Formula, Symmetry, Functional, Computed least direct gap [eV]
KSbB₂O₆, Cc, HSE06, 5.24